Q: What does r²SCAN, averaged at 300 K give for Hg3As4O12 in P-31m, no. 162?
A: The mean hole effective mass mh* is 1.14 m_e.

Q: What does r²SCAN, averaged at 300 K give for ThTe2I2 in C2/m?
A: The mean hole effective mass mh* is 1.17 m_e.

Q: What does r²SCAN+rVV10, averaged at 300 K give for BaYAgSe3 in Cmcm, no. 63?
A: The mean hole effective mass mh* is 0.65 m_e.

Q: What does a calculation of effective masses (r²SCAN on HSE06's structure, without spin-orbit coupling) give for Zn2As2O7 in C2/m?
A: The mean hole effective mass mh* is 1.61 m_e, the electron density-of-states effective mass is 0.32 m_e, the effective electron mass mn* in the direction of lowest mass is 0.31 m_e, the electron effective mass in the heaviest direction is 0.33 m_e, the energy of the next band above the CBM at the same k-point, relative to the CBM is 4.56 eV and the density of states effective mass of holes mdh is 2.24 m_e.

Task: estimate the a calculation of effective masses (r²SCAN on HSE06's structure, without spin-orbit coupling) result for CaLuON in P4/mmm.
Answer: mean hole effective mass mh* 0.36 m_e, electron density-of-states effective mass 0.38 m_e, effective electron mass mn* in the direction of lowest mass 0.19 m_e, electron effective mass in the heaviest direction 1.42 m_e, energy of the next band above the CBM at the same k-point, relative to the CBM 2.38 eV and density of states effective mass of holes mdh 0.90 m_e

Task: estimate the r²SCAN+rVV10, averaged at 300 K result for tolovkite (IrSbS).
Answer: mean hole effective mass mh* 0.54 m_e

Task: estimate the r²SCAN+D4, averaged at 300 K result for mercurous molybdate (Hg2MoO4) in P2/c, no. 13.
Answer: mean hole effective mass mh* 0.96 m_e

Q: What does a calculation of effective masses (r²SCAN on HSE06's structure, without spin-orbit coupling) give for ordered Mg0.25Cd0.75O in Pmn2_1, no. 31?
A: The mean hole effective mass mh* is 2.55 m_e, the electron density-of-states effective mass is 0.20 m_e, the effective electron mass mn* in the direction of lowest mass is 0.20 m_e, the electron effective mass in the heaviest direction is 0.21 m_e, the energy of the next band above the CBM at the same k-point, relative to the CBM is 4.02 eV and the density of states effective mass of holes mdh is 3.02 m_e.

Task: estimate the r²SCAN+rVV10, averaged at 300 K result for Hf2ZrN3I3 in Pmmn, no. 59.
Answer: mean hole effective mass mh* 0.43 m_e

Task: estimate the r²SCAN+U, averaged at 300 K result for La2NiMnO6 in I4/m.
Answer: mean hole effective mass mh* 0.85 m_e

Q: What does PBE, averaged at 300 K give for RbBi2F7 in Cmm2, no. 35?
A: The mean hole effective mass mh* is 1.33 m_e.

Task: estimate the r²SCAN+rVV10, averaged at 300 K result for CsZnP in P4/nmm.
Answer: mean hole effective mass mh* 0.54 m_e

Task: estimate the PBE, averaged at 300 K result for Bi2CdS4 in Fd-3m, no. 227.
Answer: mean hole effective mass mh* 1.086 m_e

Q: What does a calculation of effective masses (r²SCAN on HSE06+D3's structure, without spin-orbit coupling) give for ordered SbSI0.5Cl0.5 in Pmc2_1, no. 26?
A: The mean hole effective mass mh* is 1.57 m_e, the electron density-of-states effective mass is 1.52 m_e, the smallest principal electron effective mass from r2SCAN is 0.26 m_e, the electron effective mass in the heaviest direction is 2.29 m_e, the energy of the next band above the CBM at the same k-point, relative to the CBM is 0.18 eV and the density of states effective mass of holes mdh is 3.13 m_e.

Task: estimate the a calculation of effective masses (r²SCAN on HSE06+D3's structure, without spin-orbit coupling) result for HfSeS2 in P-1, no. 2.
Answer: mean hole effective mass mh* 1.00 m_e, electron density-of-states effective mass 1.33 m_e, effective electron mass mn* in the direction of lowest mass 0.08 m_e, electron effective mass in the heaviest direction 12.96 m_e, energy of the next band above the CBM at the same k-point, relative to the CBM 0.26 eV and density of states effective mass of holes mdh 1.99 m_e

Task: estimate the r²SCAN+rVV10, averaged at 300 K result for Mg2Ga2Se2S3 in P-3m1, no. 164.
Answer: mean hole effective mass mh* 2.19 m_e

Task: estimate the r²SCAN+rVV10, averaged at 300 K result for InSb2S4Cl in C2/m, no. 12.
Answer: mean hole effective mass mh* 1.30 m_e

Q: What does r²SCAN, averaged at 300 K give for BiI2Cl in Imm2, no. 44?
A: The mean hole effective mass mh* is 1.40 m_e.

Q: What does r²SCAN, averaged at 300 K give for Ag2WSe4 in I-42m, no. 121?
A: The mean hole effective mass mh* is 1.15 m_e.

Task: estimate the a calculation of effective masses (r²SCAN on HSE06+D3's structure, without spin-orbit coupling) result for Zn3In2Te6 in R3, no. 146.
Answer: mean hole effective mass mh* 0.90 m_e, electron density-of-states effective mass 0.17 m_e, effective electron mass mn* in the direction of lowest mass 0.14 m_e, electron effective mass in the heaviest direction 0.35 m_e, energy of the next band above the CBM at the same k-point, relative to the CBM 0.75 eV and density of states effective mass of holes mdh 1.40 m_e

Q: What does a calculation of effective masses (r²SCAN on HSE06's structure, without spin-orbit coupling) give for ZnSiO3 in R-3c?
A: The mean hole effective mass mh* is 2.15 m_e, the electron density-of-states effective mass is 0.35 m_e, the effective electron mass mn* in the direction of lowest mass is 0.34 m_e, the electron effective mass in the heaviest direction is 0.40 m_e, the energy of the next band above the CBM at the same k-point, relative to the CBM is 1.52 eV and the density of states effective mass of holes mdh is 3.50 m_e.

Q: What does a calculation of effective masses (r²SCAN on HSE06+D3's structure, without spin-orbit coupling) give for LaHgI5 in C2/m?
A: The mean hole effective mass mh* is 1.18 m_e, the electron density-of-states effective mass is 1.08 m_e, the effective electron mass mn* in the direction of lowest mass is 0.72 m_e, the electron effective mass in the heaviest direction is 8.04 m_e, the energy of the next band above the CBM at the same k-point, relative to the CBM is 0.59 eV and the density of states effective mass of holes mdh is 3.56 m_e.

Task: estimate the r²SCAN, averaged at 300 K result for ThZrN2S in P3m1, no. 156.
Answer: mean hole effective mass mh* 0.78 m_e

Task: estimate the r²SCAN, averaged at 300 K result for CsMo2SbO8 in Pcc2, no. 27.
Answer: mean hole effective mass mh* 1.39 m_e